Simulation summary

According to r2SCAN+SOC, Nb2CN in Cmc21 (remark: doubtful: it includes the strain energy of another functional's geometry) has a formation energy per atom of -0.8 eV per atom.
At the PET-MAD-S 1.6 (machine-learned potential) level, monoclinic indium(I) selenide in #11 shows an atomic volume of 27 Å^3/atom.
According to DFT-PBEsol, a (110)-oriented surface of tetragonal RbAuC2 in #123 (15.8 Å thick film) has a theoretical VBM–CBM gap of 1.8 eV.
At the DFT-PBEsol level, Ru2BC3 in Fmm2 shows an atomic volume of 9 Å^3/atom.